{"compound": "CsMgBr3", "space_group": "P63/mmc", "system": "(11-20) surface, ending in Br over CsMgBr, from the bulk band edges", "method": "r2SCAN+rVV10", "conduction band minimum below the vacuum level [eV]": 2.0}